PBEsol run on AlGaP2 (#11) finished: enthalpy of formation = -0.30 eV/atom
HSE06 run on Al2In2AsSb3(11-20) slab (#156), d_slab = 6.6 Å (remark: doubtful: it includes the strain energy of another functional's geometry) finished: surface formation energy = 0.49 J/m2
PET-OMat-S (machine-learned potential) run on Cr2Hf4CN5 (#164), neutral point defect Hf_Cr, 48-atom simulation cell, with respect to the elemental phases finished: defect formation energy = -2.99 eV
LDA run on GaTi2C MAX phase(10-10) slab (#194), d_slab = 7.9 Å (remark: doubtful: it includes the strain energy of another functional's geometry) finished: surface formation energy = 2.90 J/m2
r2SCAN+rVV10 run on FeMnBaAs2(100) slab (#119), d_slab = 7.9 Å (remark: doubtful) finished: magnetization M = 1.43 μ_B/atom
optPBE-vdW run on CoMnTiGe(110) slab (#216), d_slab = 4.1 Å (remark: doubtful) finished: magnetization M = 0.43 μ_B/atom
r2SCAN-L run on MgLaSn (P4/nmm) finished: density of electronic states g(E) within roughly 0.2 eV on either side of the Fermi level = 0.905 states/eV per atom
EAM (force field) run on CoFe5Ti7 (#8) finished: mean atomic volume = 14.4 Å3/atom
MACE-MPA-0 (machine-learned potential) run on Pt5S2Se6Te2 (#8), neutral point defect V_Pt (next to 4 Se and 2 Te), 30-atom simulation cell, with respect to the elemental phases (remark: doubtful: it includes the strain energy of another functional's geometry) finished: defect formation energy = 2.22 eV
HSE06 run on Al3AgSc3Ge2(10-10) slab (#189), d_slab = 5.8 Å (remark: doubtful: it includes the strain energy of another functional's geometry) finished: surface formation energy = 1.19 J/m2
HSE03+SOC run on Pd2MgSb (#225) finished: density of electronic states g(E) within roughly 0.2 eV on either side of the Fermi level = 0.266 states/eV per atom, avg. Fermi velocity vF = 9.673 10⁵ m/s
r2SCAN run on Pd3Si4 (C2/m) finished: lattice parameter along the a axis = 11.95 Å, b = 3.672 Å, lattice constant c = 5.052 Å, crystal density = 6.495 g cm⁻³, average nearest-neighbor distance ⟨dNN⟩ = 2.438 Å, conventional unit cell angle β = 95.57 degrees
r2SCAN run on NiSr8Ba6(11-20) slab (#148), d_slab = 11.3 Å finished: surface formation energy = 0.38 J/m2
rVV10 run on Ga2Te5 (digallium pentatelluride) (#36), sheet, 2 ML (remark: doubtful) finished: ionisation energy = 4.96 eV
SG4 run on In2Mg (#189) (remark: doubtful) finished: density of electronic states g(E) within roughly 0.2 eV on either side of the Fermi level = 0.478 states/eV per atom
PBEsol run on MoV, (001) film, ~12 Å thick ({100} of the parent cubic lattice), outermost Mo replaced by Cr (remark: doubtful) finished: magnetization M = 0.38 μ_B/atom